Computed values

With RPA@r²SCAN, we obtain for monoclinic SiC3N4 (Pm) an energy of mixing from CN and SiN in the Pnnm structure of 237.3 meV/atom.